First-principles data

isolated neutral Ne–Xe atom pair, lowest electronic state found, head-on collision, by centre-of-mass energy by scalar-relativistic MP2 (remark: the same calculation in r2SCAN missed its lab check on noble gases' repulsion below 80 eV) -> r<sub>min</sub> at 1000 eV 0.509 Å, r<sub>min</sub> at 3000 eV 0.3378 Å
isolated neutral K–Ga atom pair, lowest electronic state found, head-on collision, by centre-of-mass energy by scalar-relativistic LDA (remark: not checked against measurements) -> r<sub>min</sub> at 1 eV 2.146 Å, r<sub>min</sub> at 3 eV 1.902 Å, r<sub>min</sub> at 10 eV 1.575 Å, r<sub>min</sub> at 30 eV 1.284 Å, r<sub>min</sub> at 100 eV 0.983 Å, r<sub>min</sub> at 300 eV 0.728 Å
isolated neutral Cd–Hg atom pair, lowest electronic state found, head-on collision, by centre-of-mass energy by scalar-relativistic PBE0 (remark: not checked against measurements) -> r<sub>min</sub> at 1 eV 2.406 Å, r<sub>min</sub> at 3 eV 2.141 Å, r<sub>min</sub> at 10 eV 1.845 Å, r<sub>min</sub> at 30 eV 1.577 Å, r<sub>min</sub> at 100 eV 1.282 Å, r<sub>min</sub> at 300 eV 1.017 Å
isolated neutral Pd–Au atom pair, lowest electronic state found, head-on collision, by centre-of-mass energy by scalar-relativistic Hartree-Fock (remark: not checked against measurements) -> r<sub>min</sub> at 1 eV 2.133 Å, r<sub>min</sub> at 3 eV 1.996 Å, r<sub>min</sub> at 10 eV 1.774 Å, r<sub>min</sub> at 30 eV 1.529 Å, r<sub>min</sub> at 100 eV 1.238 Å, r<sub>min</sub> at 300 eV 0.986 Å